First-principles data

r²SCAN+rVV10 predicts that an unsupported (101) nanosheet comprising 6 cationic layers of t-ZrO2 (P42/nmc) (indices referred to a 3.6 × 3.6 × 5.2 Å cell, clean surfaces, 2 Sc substituting for Zr and 1 O vacancy per 45 Å² surface cell, dopants in the top cation layer) (remark: not checked against measurements) has an average effective coordination number of Sc of 5.45, an average bond length d_avg at the Sc site of 2.138 Å, an average q_Bader(Sc) of 2.12 e, a min. Sc–Sc pair distance of 3.41 Å, a minimum distance r_min from Sc to the O vacancy site of 2.18 Å and a mean change of the bond vectors well away from the dopants of 0.01 Å.